DFT results

gas-phase DI process e⁻ + W(CO)₅(OH₂) → 2e⁻ + W(CO)₅⁺ + H₂O by ωB97M-V//ωB97X-D3(BJ) (remark: not checked against measurements; far from the other functionals) -> thermodynamic threshold energy at 0 K 8.80 eV
gas-phase dissociative electron attachment e⁻ + GaH3(NHMe2) → GaH2(NHMe2)⁻ (as loosely held pieces) + H by ωB97M-V//ωB97X-D3(BJ) (remark: not checked against measurements) -> thermodynamic threshold energy at 0 K 2.91 eV
bond-breaking step that turns adsorbed CH₃OH into adsorbed CH₂OH plus hydrogen adatom on N/Ti-terminated TiN(100) by optB88-vdW//rev-vdW-DF2 (remark: the same calculation in rev-vdW-DF2 missed its lab check) -> Ea from the adsorbed reactant 1.59 eV, transition-state energy relative to the gas-phase reactant 0.80 eV
cluster of 6 Mo atoms on Al(111), best structure from the search, no reaction with the substrate by r2SCAN+rVV10 (remark: this method missed its lab check; rests on an intact structure that is metastable against reacting with the surface) -> per-atom dissociation energy of the supported cluster into isolated adatoms 1.57 eV, detachment energy of one atom to an isolated adatom 2.26 eV, energy per metal atom referenced to the bulk phase of the metal 1.82 eV, cluster binding energy per atom with respect to atoms in vacuum (> 0 if bound) 4.16 eV, dissociation energy into adsorbed 4-atom and 2-atom clusters 2.30 eV, dissociation energy into adsorbed 3-atom and 3-atom clusters 2.05 eV
amorphous InGaZnO4 (cooled at 3 K/ps), O atom (neighbours Ga at 1.81 Å (which has 4 O), Ga at 1.85 Å (4 O), Zn at 1.95 Å (4 O)), defect-free, quenched sample 4, 1 eV broadening, energy scale calibrated to ZnO's measured peak by r2SCAN with half a core hole (remark: such values missed their lab check; a learned potential made the glass) -> E_onset (O K-edge, σ = 0.25 Mb) 532.57 eV, O K-edge XAS centroid (528–548 eV) 539.46 eV, O K-edge XAS peak position (1st of 3 peaks) 534.2 eV, absorption peak position E_peak at the O K edge (peak 2 of 3) 538.0 eV, photon energy at the 3rd of 3 O K-edge absorption maxima 541.7 eV
amorphous Si₃N₄ with 4.3×10¹⁴ cm⁻² NH₂ and 4.3×10¹⁴ cm⁻² NH, reaction N-H* + HfCp2Me2 → N-Hf(C5H5)2Me* + CH4 (HfCp2Me2 = bis(cyclopentadienyl)dimethylhafnium) at a full inhibitor layer of acetylacetone (enol) (bound by Hacac + NH2* → C5H7O2* + NH3; 3.4 per nm²), 1.16 nm² surface unit cell, gas-phase pressure of 10 Pa by transition-state theory on optB88-vdW//r2SCAN+rVV10 (remark: not checked against measurements; from a constrained structure, not a true saddle; its edge-sharing tetrahedra may be unusually reactive; one patch of a glass that a learned potential made; the final products' energy is unknown; the slab has a lower form; with estimated vibrations) -> log10(r_net / s⁻¹) per site at 150 °C, competing reactions neglected -89.3, log10(r_net / s⁻¹) per site at 250 °C, competing reactions neglected -72.8, log10(r_net / s⁻¹) per site at 350 °C, competing reactions neglected -61.6
one Cu atom on free-standing monolayer 1T-PtSe2 with one Se vacancy in the upper face by r2SCAN+rVV10 (remark: not checked against measurements; the highest hop lies on one face, not in the crossing) -> through-sheet diffusion barrier from above, starting at the landing site 1.71 eV, through-layer migration barrier for an atom landing on the lower face, relative to its landing site 0.93 eV
the aqueous equilibrium [CoF(H2O)5]⁺ + F⁻ ⇌ [CoF2(H2O)4] + H2O by LC-ωPBE-D3(BJ)/SMD//B3LYP-D4 with no outer waters (remark: the same calculation in ωB97M-V/SMD missed its lab check; the method's mean absolute error on like measurements is 8.8 log units) -> lg K for complex formation at 25 °C 9.5
amorphous In-Ga oxide (In:Ga = 3:1), In atom (bonded to 6 O at 2.07 to 2.59 Å), defect-free, quenched sample 1 by LAK on r2SCAN geometries (remark: such values missed their lab check, which had only other elements; a learned potential made the glass) -> quadrupole coupling constant C_Q of ¹¹⁵In 286 MHz
a shorted capacitor of tetragonal (P4mm) BaTiO3 (001) between Pt(001) electrodes, 13 cation planes thick, ending in BaO, fcc Pt strained to fit the film, abrupt single-domain model by TASK on r2SCAN+rVV10 geometries (remark: not checked against measurements) -> electric field across the film thickness (negative when opposing the polarisation) 2.0 MV/cm
InP (F-43m) at a substitutional Te doping level of 7.3×10²⁰ cm⁻³ (P-site dopant fraction x = 3.7%), neutral dopants in a periodic supercell, lattice constants fixed at the undoped r2SCAN+rVV10 values, without SOC by HSE06 on r2SCAN geometries (remark: not checked against measurements) -> doped-to-undoped band velocity ratio at the Fermi surface, corrected for supercell band folding 1.01, Fermi-surface spectral weight of the unfolded band 97 %, site-projected band weight on Te (Fermi surface) 1.7 %, projection of the pristine host band onto the atom the dopant replaces, at the Fermi surface 1.5 %
the reaction RuH(PF2)(PF3)2* → Ru(PF2)(PF3)2* + H* on Ru(0001) by harmonic transition-state theory on r2SCAN+rVV10//rev-vdW-DF2 (remark: the same calculation in rev-vdW-DF2 missed its lab check on barriers) -> 200 °C forward rate constant, log10(k/s⁻¹) 10.6, 300 °C forward rate constant, log10(k/s⁻¹) 11.1, 400 °C forward rate constant, log10(k/s⁻¹) 11.5, common logarithm of the rate constant of the back reaction in s⁻¹ per site, at 300 °C and unit coverages 11.1
hexagonal aluminum nitride (AlN) (P6₃mc), wurtzite, uniaxial compression along [101̄0], all other stress components relaxed by DFT-r2SCAN -> transverse strain along [1̄21̄0] at 0.8% compressive strain 0.2 %, transverse strain along [1̄21̄0] at 2% compressive strain 0.6 %, transverse strain along [1̄21̄0] at 4% compressive strain 1.4 %, transverse strain along [1̄21̄0] at 6% compressive strain 2.3 %, transverse strain along [1̄21̄0] at 8% compressive strain 3.4 %, transverse strain along [1̄21̄0] at 10% compressive strain 4.7 %
hexagonal titanium (Ti) (P6₃/mmc), H atoms dispersed at random in the lattice interstices, 3.1 defects per 100 lattice sites by DFT-PBEsol -> shortest H–H distance 2.89 Å, smallest separation between any hydrogen atom and its nearest titanium neighbour 2.04 Å, shortest Ti–Ti distance 2.81 Å
cyclic CCCHCHCHCH adsorbed on the Mo(110) surface by RPBE//rev-vdW-DF2 (remark: the same calculation in rev-vdW-DF2 missed its lab check) -> E_f (vs. CH₄(g), H₂(g)) 6.68 eV
hexagonal gallium nitride, N_Ga, total spin moment of 1 μB in the -1 charge state and 2 μB in the -2 charge state by DFT-r2SCAN (remark: the spin is unsure; this method missed its lab check) -> transition level ε(2−/−) measured from the VBM 2.19 eV, transition level ε(2−/−) measured down from the CBM 0.18 eV